We ran r2SCAN+SOC on the (101̄0) surface of Mo₆Nb [R3̄] (slab thickness = 3.4 Å) and found that its work function is 4.38 eV.
We ran hybrid DFT (HSE06) on Ge substituting for Bi in NaMnBi [P4/nmm] (1 in 8) (remark: doubtful: it includes the strain energy of another functional's geometry) and found that its substitution energy is 1.47 eV.
We ran r2SCAN+D3(BJ)-ATM on a sheet of CdSn2I6 [C2/m] (1 layer) and found that its ionization potential is 5.90 eV.
We ran DFT (r2SCAN) on N at the O position (site 2 of 4) in Ta₂ZrBa₃O₉ [P4/mmm] (sublattice concentration 1/18) and found that its substitution energy is 2.53 eV.